Simulation summary

regular bond between Al and O near the interface of amorphous Al2O3 on (001) SnO, 0.4 Å into the amorphous Al2O3 from interface 1, total charge 0, reaction: Al-O + HF → Al-F + H-O by RPBE (remark: one path at one site in one model; the bonds that change differ from those named; an end point may not be fully relaxed; may include a change elsewhere in the stack; more than one step, with one saddle converged; HSE06 and r2SCAN have different tops; not checked against measurements) => transition-state energy, ETS, with the bare neutral site and HF in the gas phase as the energy zero 1.49 eV
(111)-oriented Si slab with one Si-H bond per top atom, to which 0.9 HF per nm² is then added, recoil ejection of H from the surface, H atom 0.69 Å below the topmost atom, with 1 H-Si bond to the surface, recoil along the outward surface normal, 1.15 nm² cell, 0 K by r2SCAN => hydrogen–silicon bond length to the surface before the kick 1.50 angstrom, q_Bader of the kicked H (before the kick) -0.60 e
gaseous BMe(NH2), name: amido(methyl)boron by binary-encounter-Bethe (BEB) theory on G0W0 levels//ωB97X-D3(BJ) (remark: not checked against measurements) => Maxwellian EII rate coefficient at kT_e = 2 eV 4.2e-16 m³/s, Maxwellian EII rate coefficient at kT_e = 3 eV 2.4e-15 m³/s, Maxwellian EII rate coefficient at kT_e = 5 eV 1.3e-14 m³/s, Maxwellian EII rate coefficient at kT_e = 10 eV 6.1e-14 m³/s
W substituting for Al at the coincidence interface of Al-terminated θ-CuAl2(001) with Ti(0001), interfacial solute density of one atom per 1.08 nm², 3:15 surface cells in coincidence at 15°, titanium layer strained by 0.1% and -3.6% by RPBE (remark: not checked against measurements; an idealized interface, with no sites tried inside the Ti; the partner has distorted; the interface was relaxed in a higher electronic state) => minimum segregation energy over all sites, relative to a substitutional site in bulk CuAl2 (negative if bound) -0.85 eV
beta-Si3N4, iridium interstitial defect (Ir_i), charge -2, spin 1/2, about C3h symmetry, nucleus: Si with 4 N at 1.71 to 1.74 Å, 3.98 Å from the atom with the most spin, mean of 6 alike by PBEsol on HSE06 geometries (remark: this charge is never the stable one; the isotropic part lacks core polarization) => ²⁹Si a_iso 0.94 MHz, silicon-29 dipolar hyperfine coupling constant (A∥ − A_iso)/2 -0.36 MHz
In-Ga-Zn oxide (amorphous, 1:1:2 metal atomic ratio), O atom (neighbours Zn at 1.91 Å (which has 3 O), Zn at 1.94 Å (4 O), Zn at 2.01 Å (4 O), Zn at 2.14 Å (4 O); 3.49 Å from the defect) at an O vacancy holding one H (charge 0; as H on metal; the missing O was bonded to 2 In and 2 Zn; nearest metals In at 2.0 Å, Zn at 2.1 Å, In at 2.2 Å, Zn at 2.2 Å and Zn at 3.5 Å) by LAK on r2SCAN geometries (remark: not checked against measurements; a learned potential made the glass; this form is never the stable one in HSE06) => ¹⁷O isotropic hfcc -25.0 MHz, oxygen-17 principal hyperfine parameter A of smallest magnitude -18.1 MHz, principal ¹⁷O HFCC (middle in magnitude) -18.2 MHz, principal ¹⁷O hyperfine coupling constant of largest magnitude -38.7 MHz
reaction Ni(iPr-dad)2(g) + 24 N2O(g) → Ni(s) + 12 CO2(g) + 4 HCN(g) + 14 H2(g) + 24 N2(g), iPr-dad: 1,4-diisopropyl-1,4-diazabutadiene by optB88-vdW//rev-vdW-DF2 (remark: this method missed its lab check, putting depositions too far uphill) => ΔE_rxn (electronic) -46.49 eV, Gibbs free energy of reaction at 200 °C and 1 bar partial pressure of each gas -70.16 eV, Gibbs free energy of reaction at 300 °C and 1 bar partial pressure of each gas -74.24 eV, Gibbs free energy of reaction at 400 °C and 1 bar partial pressure of each gas -78.38 eV
hydroxylated monoclinic HfO2(-111) surface with terminal and bridging OH densities of 2.3 and 2.3 nm⁻², respectively, reaction O-ZnEt* + H2O → O-Zn(OH)* + C2H6 (co-reactant's ligand exchange; following O-H* + ZnEt2 → O-ZnEt* + C2H6; the grafted Zn is bonded to one O and one OH of the surface), surface supercell of 1.31 nm² by RPBE//r2SCAN+rVV10 (remark: not checked against measurements) => ΔE_ads before reaction (negative if bound) -0.69 eV, energy of the separated products relative to the separated reactants -1.05 eV, reaction energy from separated reactants to adsorbed products, before desorption -0.92 eV, energy needed to release the adsorbed product into the gas phase -0.13 eV
wurtzite AlN (P63mc), Zn on Al's site next to a vacancy of Al, net spin 2 μB at charge -2 and 1 μB at charge -3, in a metastable form at charge -3 by DD-r2SCAN (remark: the pair isn't bound at some charges; such values missed their lab check) => FWHM at 0 K of the luminescence from electron capture by a centre of charge -2 0.59 eV, FWHM at 0 K of the luminescence from hole capture by a centre of charge -3 0.55 eV
AlN in the flat-layer P6_3/mmc-type hexagonal structure (planarity imposed), with B on 12.5% and Gd on 12.5% of cation sites, relaxed lattice parameters and positions (zero stress), one Al36B6Gd6N48 SQS, no configurational averaging by HSE06 on r2SCAN+rVV10 geometries (remark: not checked against measurements) => total energy difference with respect to the wurtzite phase 290.2 meV per formula unit
amorphous In-Zn oxide (In:Zn = 1:1), In atom (neighbours O at 2.13, 2.15, 2.21, 2.22 and 2.28 Å; H at 1.93 Å; nearest metal Zn at 3.13 Å; 1.92 Å from the defect) at an O vacancy holding one H (charge +1; as H on metal; the missing O was bonded to 3 In; nearest metals In at 1.9 Å, In at 2.3 Å, In at 2.6 Å, Zn at 3.3 Å and Zn at 3.3 Å) by LAK on r2SCAN geometries (remark: such values missed their lab check, which had only other elements; a learned potential made the glass; includes a lasting rearrangement of the glass) => nuclear quadrupole interaction constant C_Q(¹¹⁵In) 146 MHz, EFG tensor asymmetry 0.41
single C atom on free-standing h-BN (monolayer), divacancy, activated complex for permeation by r2SCAN+rVV10 (remark: the top is a crossing of two spin states, not a saddle) => guest–midplane distance 0.01 angstrom
elementary step CH3CH2OH* → CH3CH2O* + H* on the Ru(0001) surface precovered by 3.1 Me-amd nm⁻², 1.59 nm² cell, Me-amd: N,N'-dimethylacetamidinate by RPBE//rev-vdW-DF2 => reverse Ea relative to isolated adsorbed products 1.01 eV
a single Pd adatom on bare InP(110) by HSE06+D3(BJ)//r2SCAN+rVV10 (remark: the same calculation in r2SCAN+rVV10 missed its lab check on metal adatoms; the adatom is metastable, as it's lower once it enters or rearranges the surface; it lies within the top layers, so is no ordinary adatom) => energy of adsorption from the free atom (negative for stable adsorption) -3.261 eV
the aqueous cleavage of the Ge-O bond of GeH3-OH by HF, 3 further explicit waters, etchant at 1 mol/L, associative path by LC-ωPBE-D3(BJ)/SMD//B3LYP-D4 (remark: this method missed its lab check; no saddle was found, so a constrained structure stands in for it) => free energy at 25 °C of the third activated complex (cleavage of the Ge-O bond) with the separated reactants taken as zero 16.5 kJ mol⁻¹
GaN, arsenic–iron complex (As_N–Fe_Ga), charge 0, spin 5/2, about C3v symmetry, nucleus: Ga with 4 N at 1.94 to 1.96 Å, 3.22 Å from the atom with the most spin, mean of 6 alike by HSE06 (remark: the isotropic part lacks core polarization) => isotropic hf interaction constant a of ⁶⁹Ga 7.47 MHz, b(⁶⁹Ga) (axial hf term, A∥ = a + 2b) 0.96 MHz
isolated slab with 8 metal-atom layers built from bulk ferroelectric Pca21 Hf0.5Zr0.5O2 in the (011) orientation, polar axis [001], Hf planes alternating with Zr planes, NH-for-O substitution at a coverage of 1 per 37 Å² on each surface by one-shot HSE06 on r2SCAN+rVV10 orbitals and geometries (remark: not checked against measurements; includes the effect of the field from its faces' net charge; it may have no barrier to the lower form; only metastable) => slab excess energy over the bulk crystal and isolated NH3 and H2O at 0 K, divided by the combined area of both faces 2.072 J m⁻², E − E_ref (ref.: bulk monoclinic P21/c with isolated NH3 and H2O at 0 K) 671.9 meV per cation
monolayer of MoS2, then modified (S replaced by F: 1.4 per nm²), recoil ejection of Mo from the surface, kick along the outward normal to the Mo atom, which has 5 Mo-S and 1 Mo-F bonds to the surface and lies 1.58 Å below the highest atom, 1.40 nm² cell at 0 K, one trajectory after a recoil of 17.59 eV by r2SCAN molecular dynamics => restoring force on the molybdenum atom at t = 9.12 fs 12.31 eV/Å, restoring force on the molybdenum atom at t = 20.53 fs 7.55 eV/Å, restoring force on the molybdenum atom at t = 34.86 fs 1.10 eV/Å, restoring force on the molybdenum atom at t = 47.66 fs 0.60 eV/Å, restoring force on the molybdenum atom at t = 63.47 fs 1.09 eV/Å, restoring force on the molybdenum atom at t = 77.3 fs 2.02 eV/Å
(2×1)-reconstructed diamond(100) surface, each dimer carbon bonded to a single H, etch step (*C)2(*CH)CH + HF(g) + HF(g) → (*C)2(*CH)CF + HF(g) + H2(g) (HF replacing H, with a second HF as the proton's relay), in-plane cell area of 1.01 nm² by HSE06-D3(BJ)//r2SCAN+rVV10 with a CCSD(T) cluster correction (remark: not checked against measurements) => co-adsorption energy of the two reactant molecules (negative if bound) -0.42 eV, ΔE_rxn with reactants and products at infinite separation 0.82 eV, reaction energy from separated reactants to adsorbed products 0.45 eV, desorption energy E_des of both gas-phase products 0.37 eV
subsurface interstitial O under the Si-terminated NbSi2(10-12) surface, the most weakly bound atom of an adsorbed layer of 9.8 O atoms/nm² (10 per cell), with the others left on the surface, most stable site up to 2.15 Å deep by rev-vdW-DF2 (remark: the layer reconstructs the surface, and other reconstructions may be lower; metastable, as a structure with another adatom moved lies lower) => O height above the topmost atoms of the clean surface -0.85 angstrom, minimum O–Si interatomic distance 1.64 angstrom, minimum O–Nb interatomic distance 2.13 angstrom, distance from O to its nearest O neighbor in the adlayer 2.56 angstrom, O Bader charge -1.46 e
reaction HfHCp(NH)Cl* → HfCp(NH)Cl* + H* on Hf/N-terminated HfN(100) by harmonic transition-state theory on RPBE//rev-vdW-DF2 => log10 of the rate constant of the forward reaction in s⁻¹ at 200 °C 4.7, log10 of the rate constant of the forward reaction in s⁻¹ at 300 °C 6.2, log10 of the rate constant of the forward reaction in s⁻¹ at 400 °C 7.2, log10(k_rev/s⁻¹) at 300 °C, per site at unit coverages 9.6
the reaction AlH2(hfac)* → AlH(hfac)* + H* on Cu(111), hfac: hexafluoroacetylacetonate by optB88-vdW//rev-vdW-DF2 (remark: this method puts whole depositions too far uphill; a bond is so stretched that an adsorbate may be little more than its pieces) => energy of reaction with all species adsorbed separately -0.28 eV
an antiparallel bilayer of GaSe-type AlSe in AbbA CbbC stacking, sites lettered from the bottom, anions in capitals by HSE06 on r2SCAN+rVV10 geometries (remark: not checked against measurements) => E_VBM − E_vac (top-side vacuum, k at 0.21 of Γ→K) -6.094 eV, fraction of the VBM probability density in layer 1 from the bottom 50 %, fraction of the VBM probability density in layer 2 from the bottom 50 %, conduction band minimum (CBM) relative to the top-side vacuum level, at 0.92 of the way from Γ to M -3.721 eV, layer-projected weight of the conduction band minimum (CBM) on layer 1 from the bottom 50 %, layer-projected weight of the conduction band minimum (CBM) on layer 2 from the bottom 50 %
beta-Ga2O3 (C2/m, no. 12), lead atom occupying a gallium lattice site (Pb_Ga), charge 0, spin 1/2, on the Ga site with 6 O at a mean 2.00 Å, about Cs symmetry, nucleus: Pb with 6 O at 2.19 to 2.35 Å, part of the defect and with the most spin by HSE06 (remark: this charge is never the stable one; the isotropic part lacks core polarization) => principal ²⁰⁷Pb hyperfine value, smallest in magnitude 40015 MHz, principal ²⁰⁷Pb hyperfine value, middle in magnitude 40043 MHz, ²⁰⁷Pb hyperfine principal component with the largest absolute value 40054 MHz
adsorbed Al(C2H5)3 on the aluminum-terminated (001) surface of θ-phase CuAl2 precovered by 6.2 iodine atoms per square nanometer, A = 1.46 nm² by rev-vdW-DF2 => longest Al-C bond length in the adsorbate 1.99 angstrom, adsorbate C–C bond length 1.54 angstrom
initially bare 4H-SiC(11-20) after adsorption of 11.2 HF per nm², cell area 1.07 nm² by RPBE//r2SCAN+rVV10 (remark: a rebuilt layer, which a real surface needn't reach; r2SCAN+rVV10 missed its lab check on level shifts) => shift of the vacuum level from the unmodified surface, relative to the potential deep in the slab 0.86 eV
the aqueous cleavage of the Si-N bond of SiF2-NH in the ring SiF2NH(SiH2NH)3 (a cluster model of silicon nitride) by H3PO4, 3 further explicit waters, etchant at 1 mol/L, associative path by r2SCAN-D4/SMD//B3LYP-D4 (remark: this method missed its lab check; the change with temperature is unreliable; ωB97M-V's Si-N barriers are far below those from measured etch rates) => log10 of the Eyring rate constant per bond (s⁻¹) at 80 °C and 1 M etchant 4.4, log10 of the Eyring rate constant per bond (s⁻¹) at 160 °C and 1 M etchant 4.0
reaction Nb(CF3)Cl4(g) + e⁻ → NbCl4⁻(g) + CF3(g) by r2SCAN-D4//ωB97X-D3(BJ) (remark: not checked against measurements) => reaction threshold energy from thermochemistry at 0 K -0.90 eV
α-cristobalite SiO2(101) with 4.9 single silanols per nm², band of the O-H stretch of weakly hydrogen-bonded OH bonded to Si (one mode per cell) at the reacting site after the step O-H* + Hf(OiPr)4 → O-Hf(OiPr)3* + iPrOH, 1.6 nm² cell by rev-vdW-DF2 (remark: the product may have lower forms) => ⟨d⟩ of the stretching bonds 0.977 angstrom
zinc-blende GaAs (F-43m), Sn on Ga's site next to a vacancy of As, net spin 0 μB at charge +2 and 1 μB at charge +1 by DD-r2SCAN (remark: one charge is never the lowest (negative U); such values missed their lab check) => reorganisation energy λ for q = +2, starting at the q = +1 equilibrium geometry 0.35 eV, SHR in charge state +2, from the geometry of charge state +1 30, ħΩ (charge +2, +2/+1 configuration coordinate) 11 meV, reorganisation energy λ for q = +1, starting at the q = +2 equilibrium geometry 0.48 eV, SHR in charge state +1, from the geometry of charge state +2 36, ħΩ (charge +1, +2/+1 configuration coordinate) 13 meV
Rh_Ta substitutional defect in amorphous TaN, arithmetic mean over sites by r2SCAN (remark: not checked against measurements; a learned potential made the glass; only 1 site gave a value; sites were chosen for an easy hop of the host's atom) => vacancy-assisted diffusion activation energy measured from the Ta self-diffusion value (difference of migration barriers, less the binding to the vacancy) -0.90 eV
reaction Ni(CH3CH(CH2)CH3)Cl* → NiCl* + CH3CH(CH2)CH3* on Al-terminated Ni2Al3(10-11) by harmonic transition-state theory on optB88-vdW//rev-vdW-DF2 (remark: the same calculation in rev-vdW-DF2 missed its lab check on barriers) => log10 of the rate constant of the forward reaction in s⁻¹ at 200 °C 10.4, log10 of the rate constant of the forward reaction in s⁻¹ at 300 °C 10.8, log10 of the rate constant of the forward reaction in s⁻¹ at 400 °C 11.1, log10(k_rev/s⁻¹) at 300 °C, per site at unit coverages 7.8